Simulation summary

1. subsurface interstitial H under the Si-terminated MnP-type RhSi(011) surface, axes b < a < c, 1.3 H atoms/nm², most stable site 2.15 to 4.3 Å deep: RPBE on rescaled rev-vdW-DF2 geometries (remark: the same calculation in rev-vdW-DF2 missed its lab check on pure metals) energy change per hydrogen atom absorbed from H2 gas (negative if energy is released) 0.75 eV, ΔE relative to on-surface H 0.86 eV
2. β-Si3N4(0001) with 6.0 NH2 and 6.0 NH per nm², band of the antisymmetric Si-N stretch of NH bonded to two Si (one mode per cell) at the reacting site after the step N-H* + SiMe3(NMe2) → N-SiMe2(NMe2)* + CH4, 1.5 nm² cell: DFT-PBEsol (remark: such values missed their lab check in r2SCAN+rVV10; the product may have lower forms) harmonic frequency 959 cm^-1
3. o-HfO2 (Pca21, No. 29), Va_Hf-Va_O, charge -3, spin 1/2, on the O site with 3 Hf at a mean 2.10 Å, about C1 symmetry: hybrid DFT (HSE06) (remark: the electron may be partly the host's own) summed spin population Σρ(Hf) 0.63 electrons, summed spin population Σρ(O) 0.37 electrons
4. Ta segregated at the fcc Cu Σ5 (210)[001] symmetric tilt GB, 1.17 solute atoms per nm²: DFT-PBEsol (remark: the same calculation in r2SCAN missed its lab check) segregation energy at the most favorable segregation site, referenced to the lowest-energy bulk Cu site (negative means segregation is favorable) -0.57 eV
5. the gas-phase dissociative electron attachment e⁻ + CH2=CMeCOOMe → CH3C(CH2)CO2⁻ + CH3, parent molecule: methyl methacrylate: CCSD(T)//ωB97X-D3(BJ) (remark: not checked against measurements) minimum energy thermochemically required for the reaction at 0 K 0.31 eV
6. dissociation of adsorbed HF into adsorbed F and H on Ni/Si-terminated NiSi(111): rev-vdW-DF2 (remark: this method missed its lab check) intrinsic activation energy of the surface step, from the adsorbed reactant 0.21 eV, TS energy vs. gas-phase reactant -0.03 eV
7. Re segregated to the coincidence interface between Mo(110) and Si-terminated 3C-SiC(111), most stable site, one solute atom per 0.84 nm², matched at 6:5 surface cells, rotated by 19.5°, SiC strained by 2.3% and 0.2%: DFT (r2SCAN) (remark: an idealized interface, with no sites tried inside the SiC) nearest Mo neighbour distance from the Re solute 2.60 Å, Bader charge of the rhenium solute -0.80 e, on-site moment of the Re solute by Hirshfeld population analysis 0.00 μB, Re solute Voronoi volume 15.7 Å^3
8. elementary step RuOF4* + * → RuOF3* + F* on Ru(0001): r²SCAN+rVV10//rev-vdW-DF2 (remark: this method puts whole depositions too far uphill) energy change of the surface reaction, each species adsorbed on its own -0.43 eV
9. the aqueous cleavage of the Si-F bond of Si(OH)2F-F by acid hydrolysis with H3O⁺, 3 further explicit waters, etchant at 1 mol/L, associative path: DLPNO-CCSD(T)/CBS//B3LYP-D4 plus ωB97M-V/SMD solvation (remark: this method missed its lab check; the change with temperature is unreliable; probably too high, as the hydronium must stay beside the bond) common logarithm of the transition-state theory (TST) rate per bond per second in 1 molar etchant at 80 °C -4.1, common logarithm of the transition-state theory (TST) rate per bond per second in 1 molar etchant at 160 °C -3.1
10. adsorbed NH2CH2CH2N on Al/Ni-terminated NiAl(110): rev-vdW-DF2 (remark: this method missed its lab check) ΔE_f (vs. NH3(g), CH4(g), H2(g)) 1.20 eV
11. aqueous cleavage of the Si-H bond of Si(SiH3)3-H (a cluster model of silicon) by HF with H3O⁺, 3 further explicit waters, etchant at 1 mol/L, its parts already together, direct path with no adduct: B3LYP-D4/C-PCM (remark: this method missed its lab check) free energy rise between the two structures that determine the ωB97M-V barrier (25 °C) 128.6 kJ mol⁻¹
12. amorphous SiO2 film surface with an areal OH density of 4.1/nm², reaction O-H* + Hf(NEtMe)4 → O-Hf(NEtMe)3* + HNEtMe (Hf(NEtMe)4 = tetrakis(ethylmethylamido)hafnium) at a full inhibitor layer of (dimethylamino)trimethylsilane (bound by SiMe3(NMe2) + H* → SiC3H9* + C2H7N; 2.8 per nm²), 1.45 nm² cell: HSE06-D3(BJ)//r²SCAN+rVV10 (remark: not checked against measurements; one patch of a glass that a learned potential made; the slab has a lower form) reaction energy from the separated reactants to the adsorbed products 0.80 eV